When LaGaOSe2 (Pbcm) is calculated with PBEsol, the static dielectric constant ε_0 is 21.5.

When ordered Ba0.5Ca0.5BiO2I (Amm2) (+2% equibiaxial strain in (001)) is calculated with r2SCAN, the static dielectric constant ε_0 is 16.2.

We ran GAM on CaCdAsH (P6_3mc) (+0.5% [11-20] uniaxial strain) (remark: doubtful) and found that its static dielectric constant ε_0 is 23.3.

When lutetium gold oxide (LuAuO2) (R-3m) is calculated with PBEsol, the static dielectric constant ε_0 is 12.2.

When Cu3NbSeTe3 (R3m) is calculated with r2SCAN, the static dielectric constant ε_0 is 8.8.

When Y2ScInN4 (Cmmm) is calculated with PBEsol (remark: doubtful), the static dielectric constant ε_0 is 95.0.

When ZnScInSSe3 (P1) is calculated with r2SCAN, the static dielectric constant ε_0 is 9.5.

We ran r2SCAN on anatase TiO2 (I4_1/amd) (+4.5% shear deformation between [001] and [100]) (remark: doubtful: the differences between the cells may be largely numerical noise or rounding) and found that its static dielectric constant ε_0 is 46.7. Measurements on unstrained TiO2 (anatase, I41/amd) find a static permittivity of 31.

We ran PBEsol on La3Tl3SeS2Te3 (Cm) and found that its static dielectric constant ε_0 is 20.0.

When Sc2YAlO6 (R-3) is calculated with PBEsol, the static dielectric constant ε_0 is 16.0.

We ran r2SCAN on In4BiSb3S12 (Pm) and found that its static dielectric constant ε_0 is 25.9.

When beryllium cadmium oxide (BeCdO2) (Pmn2_1) is calculated with PBEsol (remark: doubtful), the static dielectric constant ε_0 is 12.4.